Q: What does DFT-r2SCAN give for Se impurity at the coincidence interface of (111)-oriented Cu and (0001)-oriented Ru (most open Cu lattice site, one substitutional solute per 0.72 nm² of interface, 13:12 surface-cell coincidence, 16.1° rotation between lattices, Ru strain -2.7% / -2.7%) (remark: not checked against measurements; an idealized interface, with no sites tried inside the Ru)?
A: The segregation energy from a substitutional site in bulk Cu (negative if bound) is -0.43 eV.